Calculated properties

At the B2GP-PLYP-D3(BJ)//ωB97X-D3(BJ) level, the gas-phase dissociative ionization e⁻ + Hf(NMe2)2(OEt) → Hf(NMe2)2⁺ + OEt + 2 e⁻ (remark: not checked against measurements; a structure keeps a stray imaginary mode) shows a 0 K thermochemical threshold energy of 10.72 eV. According to B2GP-PLYP-D3(BJ)//ωB97X-D3(BJ), the gas-phase dissociative electron attachment e⁻ + SiMe3(NHMe) → SiMe2(NHMe) + CH3⁻ (remark: not checked against measurements) has a 0 K thermochemical threshold energy of 3.84 eV. At the B2GP-PLYP-D3(BJ)//ωB97X-D3(BJ) level, the gas-phase dissociative ionization e⁻ + RuCl3Br → RuCl3⁺ + Br + 2 e⁻ (remark: not checked against measurements; a ground state's spin is unsure) shows a 0 K thermochemical threshold energy of 11.53 eV. At the B2GP-PLYP-D3(BJ)//ωB97X-D3(BJ) level, the gas-phase dissociative electron attachment e⁻ + Ru(CO)4(SMe2) → Ru(CO)4⁻ + Me2S (remark: not checked against measurements) shows a 0 K thermochemical threshold energy of -0.70 eV. At the B2GP-PLYP-D3(BJ)//ωB97X-D3(BJ) level, the gas-phase dissociative ionization e⁻ + Si(NMe2)2(OH) → Si(NMe2)2 + OH⁺ + 2 e⁻ (remark: not checked against measurements) shows a 0 K thermochemical threshold energy of 16.39 eV. According to r2SCAN-D4//ωB97X-D3(BJ), dissociative attachment of a free electron to an isolated PdBr molecule to form Pd⁻ and Br (remark: not checked against measurements; includes a large, rough spin-orbit shift) has a 0 K thermochemical threshold energy of 2.02 eV. At the B2GP-PLYP-D3(BJ)//ωB97X-D3(BJ) level, the gas-phase dissociative electron attachment e⁻ + tBuCOOH → CH3C(CH2)(CH3)C(O)OH⁻ (rearranged) + H (parent molecule: pivalic acid) (remark: not checked against measurements) shows a 0 K thermochemical threshold energy of 1.24 eV. At the CCSD(T)//ωB97X-D3(BJ) level, the Cl-loss channel forming TaH⁻ in DEA to gaseous TaHCl (remark: not checked against measurements; a ground state's spin is unsure) shows a 0 K thermochemical threshold energy of 3.92 eV. According to r2SCAN-D4//ωB97X-D3(BJ), electron-impact ion-pair formation from gas-phase HfH3Cl giving HfH3⁺ and Cl⁻ (remark: not checked against measurements) has a 0 K thermochemical threshold energy of 9.49 eV. At the B2GP-PLYP-D3(BJ)//ωB97X-D3(BJ) level, the gas-phase dissociative electron attachment e⁻ + GeMe(NH2)2 → GeMe(NH2)⁻ + NH2 (remark: not checked against measurements) shows a 0 K thermochemical threshold energy of 1.96 eV. According to r2SCAN-D4//ωB97X-D3(BJ), the gas-phase reaction e + TeO2(OH)2 → TeO(OH)2 + O⁺ + 2e (remark: not checked against measurements) has a 0 K thermochemical threshold energy of 15.93 eV. At the ωB97M-V//ωB97X-D3(BJ) level, electron-impact ion-pair formation from gas-phase SnH3Br giving SnH3⁺ and Br⁻ (remark: not checked against measurements) shows a 0 K thermochemical threshold energy of 7.66 eV. According to r2SCAN-D4//ωB97X-D3(BJ), the gas-phase dissociative ionization e⁻ + InCl2(OEt) → InCl2⁺ + OEt + 2 e⁻ (remark: not checked against measurements; a structure keeps a stray imaginary mode) has a 0 K thermochemical threshold energy of 10.89 eV. According to r2SCAN-D4//ωB97X-D3(BJ), the gas-phase dissociative electron attachment e⁻ + TiCp2Cl2 → TiCp2Cl + Cl⁻ (remark: not checked against measurements) has a 0 K thermochemical threshold energy of -0.25 eV. At the r2SCAN-D4//ωB97X-D3(BJ) level, the gas-phase dissociative electron attachment e⁻ + CrO2Cl(NH2) → CrOCl(NH2)⁻ + O (remark: not checked against measurements; the double hybrid and the other functionals disagree) shows a 0 K thermochemical threshold energy of 3.34 eV. At the CCSD(T)//ωB97X-D3(BJ) level, the gas-phase dissociative ionization e⁻ + AsH(OH) → As(OH)⁺ + H + 2 e⁻ (remark: not checked against measurements) shows a 0 K thermochemical threshold energy of 11.21 eV. According to r2SCAN-D4//ωB97X-D3(BJ), the gas-phase dissociative ionization e⁻ + GeMe3(iPr) → GeMe2(iPr)⁺ + CH3 + 2 e⁻ (remark: not checked against measurements) has a 0 K thermochemical threshold energy of 9.41 eV. At the B2GP-PLYP-D3(BJ)//ωB97X-D3(BJ) level, the gas-phase dissociative ionization e⁻ + YMe → Y + CH3⁺ + 2 e⁻ (remark: not checked against measurements; an atom's spin-orbit lowering may be too small) shows a 0 K thermochemical threshold energy of 12.62 eV. At the CCSD(T)//ωB97X-D3(BJ) level, the Ge(OH)2⁺ + OH + 2e⁻ channel in electron ionization of gas-phase Ge(OH)3 (remark: not checked against measurements) shows a 0 K thermochemical threshold energy of 11.86 eV. At the ωB97M-V//ωB97X-D3(BJ) level, the gas-phase dissociative ionization e⁻ + SI2 → SI⁺ + I + 2 e⁻ (remark: not checked against measurements) shows a 0 K thermochemical threshold energy of 10.58 eV. According to ωB97M-V//ωB97X-D3(BJ), the gas-phase dissociative electron attachment e⁻ + SiMe2(nBu) → SiMe2⁻ + nBu (remark: not checked against measurements) has a 0 K thermochemical threshold energy of 2.10 eV. According to CCSD(T)//ωB97X-D3(BJ), the reaction Ti(SH)3(g) + e⁻ → Ti(SH)2⁺(g) + SH⁻(g) + e⁻ (remark: not checked against measurements) has a 0 K thermochemical threshold energy of 8.74 eV. At the B2GP-PLYP-D3(BJ)//ωB97X-D3(BJ) level, the gas-phase dissociative electron attachment e⁻ + Co(C2Me2)(CO)(NO) → Co(CO)(NO)⁻ + MeC≡CMe (C2Me2: 2-butyne) (remark: not checked against measurements) shows a 0 K thermochemical threshold energy of 0.27 eV. According to PBE0-D3(BJ)//ωB97X-D3(BJ), the gas-phase dissociative ionization e⁻ + Ir(SiH3)(CO) → Ir(SiH3)⁺ (rearranged) + CO + 2 e⁻ (remark: not checked against measurements) has a 0 K thermochemical threshold energy of 9.76 eV.